We ran WC on trigonal ordered Sn0.375Ge0.25Si0.375 (P3m1, #156) and found that its volume is 26 Å³ per atom. We ran r2SCAN+D3(BJ)-ATM on MgIn2Se4 (Fd-3m) and found that its computed band gap is 1.5 eV. We ran PBEsol on HSE06 bands + spin-orbit coupling on wurtzite BeTe (P63mc) and found that its hole mobility at 300 K (mean over directions) is 788.4 cm²/(V s), its hole mobility at 300 K (along c) is 400.6 cm²/(V s) and its hole mobility at 300 K (normal to the strained plane) is 400.6 cm²/(V s). Experiment gives BeTe (zincblende, F-43m) a hole mobility of 20 cm²/(V s) (298 K). When hexagonal Co3Ga2Sr (P6/mmm, #191) is calculated with r²SCAN (remark: doubtful), the volume is 16 Å³ per atom.